Q: What does DFT-PBE give for B2 IrAl in Pm-3m (remark: doubtful)?
A: The DOS near E_F (about ±0.2 eV) is 0.254 states/eV per atom.

Q: What does DFT-PBEsol give for CsCl-type lithium auride in Pm3̄m?
A: The unit-cell parameter a is 3.056 Å, the volumetric mass density is 11.86 g/cm³, the mean NN distance is 2.647 Å, the minimum distance from Au to its nearest neighbors is 2.647 Å and the largest Au–ligand distance in the first coordination shell is 2.647 Å.

Task: estimate the DFT-r2SCAN result for ThGa2 in I41/amd (-0.8% biaxial strain in the (001) plane).
Answer: unit-cell parameter a 4.234 Å, lattice parameter c 14.70 Å, volumetric mass density 9.363 g/cm³, mean NN distance 2.706 Å, minimum distance from Th to its nearest neighbors 3.233 Å and largest Th–ligand distance in the first coordination shell 3.242 Å
As measured, unstrained ThGa2 (α-Si2Th type, I41/amd) has a = 4.247, c = 14.701 Å.

Task: estimate the PBE+D4 result for Al₂BiLaO₆ in R32.
Answer: calculated energy gap 2.7 eV

Task: estimate the PET-OMAD-S+D3(BJ) (machine-learned potential) result for Zr₂TiHfO₈ in I4̄2m ((100) biaxial strain, ε = +2%).
Answer: volume 11 Å^3/atom

Task: estimate the DFT-PBEsol result for Hg6S3SeTe2 in P3m1 (remark: doubtful).
Answer: formation energy per atom -0.1 eV per atom

Task: estimate the DFT-PBE result for cubic hafnium oxide in Fm3̄m.
Answer: bulk modulus B 252 GPa
In experiments on HfO2 (PbCl2 type, Pnma), the bulk modulus is 340 GPa.

Q: What does DFT-PBE give for Sn₂GeSiO₈ in Cmm2?
A: The electron effective mass m* is 0.22 mₑ.